Computed values

## Cs2SCl4Br2 in I4/mmm
r2SCANh results
calculated largest energy gap near the Fermi level: 2.571 eV
calculated HOMO-LUMO energy gap ΔE_HL: 2.571 eV

## Cu2YLiP2 in P-3m1
optB88-vdW results
electronic DOS in a window of about ±0.2 eV centered on the Fermi energy: 0.074 states/eV per atom